compound  system  functional  remark  wavenumber ν̃ of the lower of two localised Si modes across the path in a static lattice [cm-1]  vibrational wavenumber of Si in the frozen host (upper of two modes normal to the path) [cm-1]
transition state for Si diffusion into Ir(111)  1.7 silicon atoms per square nanometre, between its most stable site on the surface and its most stable site 2.15 to 4.3 Å down  rev-vdW-DF2  the saddle leads to a state with a displaced host atom  483  529